Benchmark for LaNiAsO (P4/nmm)

Band gap: measured: 0 eV (ZrCuSiAs type, a metal, no gap) | calculated: r²SCAN 0.00 eV; HSE 0.00 eV; GGA-PBE 0.00 eV